First-principles data

- O vacancy near the interface of monoclinic ZrO2 with its (001) face on amorphous SiO2, site 3.5 Å inside monoclinic ZrO2, counted from interface 2, coordinated to 3 Zr: TASK (remark: one site in one model; the defect moves or rebonds away from this site; a nearby site is lower; a lower state of another sort isn't counted; the same calculation in HSE06 missed its lab check) transition level above valence band of monoclinic ZrO2 (+2/+1) 3.44 eV